{"formula": "Cd4HgS3Te2", "sg": "Cm, monoclinic", "case": "neutral sulfur vacancy (VS) (site 1 of 3), relative to the pure elements, supercell of 30 atoms", "xc": "PET-OMat-S (machine-learned potential)", "formation energy [eV]": 2.58}
{"formula": "molybdenum mononitride", "sg": "P6_3/mmc, hexagonal", "case": "lutetium atom occupying a molybdenum lattice site (LuMo) (site 1 of 2), on 1 of 16 sublattice sites", "xc": "HSE", "density of states within about 0.4 eV of the Fermi level [states/eV per atom]": 0.292}
{"formula": "Ta6CoC3S6", "sg": "C2/m, monoclinic", "case": "neutral sulfur vacancy (VS) (site 2 of 2), 32-atom supercell", "xc": "r²SCAN", "density of states within about 0.4 eV of the Fermi level [states/eV per atom]": 0.277, "spin polarisation near the Fermi level [%]": -10.76, "net spin moment of the cell [μB]": 3.83, "largest spin moment on one atom [μB]": 1.820}
{"formula": "Fr2As3", "sg": "Fmmm, orthorhombic", "xc": "PET-MAD-S 1.6 (machine-learned potential)", "volume [Å³ per atom]": 43.1}
{"formula": "α-stannous oxide", "case": "2D form, 2 monolayers", "xc": "r2SCAN+D3(BJ)", "mean distance to the nearest neighbour [Å]": 2.222, "height between the outermost atoms [Å]": 7.190, "mean spacing of the layers [Å]": 4.853}
{"formula": "pentatungsten trisilicide", "sg": "C2/c, monoclinic", "case": "zirconium atom occupying a tungsten lattice site (ZrW) (15-fold site), on 1 of 20 sublattice sites", "xc": "BEEF-vdW", "remark": "doubtful: it includes the strain energy of another functional's geometry", "substitution energy [eV]": -1.19}
{"formula": "K2HfH6", "sg": "P-62m", "xc": "WC", "hole mass (harmonic mean over directions) [m_e]": 2.511}
{"formula": "(11-20)-oriented Ba2Pt surface", "sg": "R-3m, rhombohedral", "case": "slab thickness = 13.5 Å", "xc": "r²SCAN", "density of states within about 0.2 eV of the Fermi level [states/eV per atom]": 0.605}
{"formula": "ThSi2-type yttrium disilicide", "sg": "I4_1/amd, tetragonal", "case": "lead atom occupying an yttrium lattice site (PbY), on 1 of 10 sublattice sites", "xc": "GGA-PBEsol", "density of states within about 0.4 eV of the Fermi level [states/eV per atom]": 0.431}
{"formula": "Y5Zr3N8", "sg": "R-3m, rhombohedral", "case": "neutral nitrogen vacancy (VN) (next to 4 Y and 2 Zr), relative to the pure elements, supercell of 32 atoms", "xc": "mBEEF", "remark": "doubtful: it includes the strain energy of another functional's geometry", "formation energy [eV]": 4.24}
{"formula": "Cs2InBiI6", "sg": "R3, rhombohedral", "xc": "AM05", "hole mass (harmonic mean over directions) [m_e]": 0.059}
{"formula": "(100)-oriented Fe2Pd8Ag surface", "sg": "C2/m, monoclinic", "case": "slab thickness = 6.6 Å", "xc": "HSE12", "density of states within about 0.2 eV of the Fermi level [states/eV per atom]": 0.237, "spin polarisation near the Fermi level [%]": -29.90}
{"formula": "(100)-oriented TaRuRhGe surface", "sg": "I-4m2, tetragonal", "case": "slab thickness = 8.0 Å", "xc": "GGA-PBEsol", "surface energy [J/m²]": 2.55}
{"formula": "Mg5Au4Ge", "sg": "P4/mmm, tetragonal", "xc": "v2-sregTM", "density of states within about 0.2 eV of the Fermi level [states/eV per atom]": 0.271}
{"formula": "Ca4ZrPd5", "case": "thin (110)-oriented layer, thickness ≈ 10 Å, indexed as {110} in the underlying cubic cell, La substituted for the outermost Ca", "xc": "HSE", "calculated band gap [eV]": 0.00}
{"formula": "TiRhPtZn", "sg": "I-4m2", "xc": "r²SCAN", "density of states within about 0.2 eV of the Fermi level [states/eV per atom]": 0.329, "mean Fermi velocity [10⁵ m/s]": 6.130}
{"formula": "RbSc2F7", "sg": "Cmmm, orthorhombic", "xc": "GGA-PBEsol", "formation energy [eV per atom]": -3.78}
{"formula": "VPd12", "sg": "Im-3, cubic", "case": "gold atom occupying a palladium lattice site (Au(Pd)), on 1 of 24 sublattice sites", "xc": "HSE", "substitution energy [eV]": -0.14}
{"formula": "Ga3AlN4", "sg": "R3m", "xc": "r²SCAN", "lattice constant a [Å]": 3.158, "lattice constant c [Å]": 30.95}
{"formula": "La8Rh5Co", "sg": "I-4, tetragonal", "case": "ruthenium atom occupying a rhodium lattice site (RuRh) (site 1 of 2), on 1 of 10 sublattice sites", "xc": "HSE12", "density of states within about 0.4 eV of the Fermi level [states/eV per atom]": 0.423}
{"formula": "Al4In2PSb5", "sg": "Aem2, orthorhombic", "xc": "HSE", "remark": "doubtful: it includes the strain energy of another functional's geometry", "energy of mixing from In6PSb5 and Al6PSb5 in the Pmm2 structure [meV/atom]": 1.255}
{"formula": "Li2InAlSe4", "sg": "I-42m, tetragonal", "case": "germanium atom occupying an indium lattice site (GeIn), on 1 of 4 sublattice sites", "xc": "HSE", "remark": "doubtful: it includes the strain energy of another functional's geometry", "substitution energy [eV]": 1.85}
{"formula": "(001)-oriented La4YSe5 surface", "sg": "I4/m, tetragonal", "case": "slab thickness = 6.0 Å", "xc": "HSE", "calculated band gap [eV]": 0.00}
{"formula": "ZrAuGa", "sg": "P6_3mc, hexagonal", "xc": "HSE", "remark": "doubtful: it includes the strain energy of another functional's geometry", "formation energy [eV per atom]": -0.69}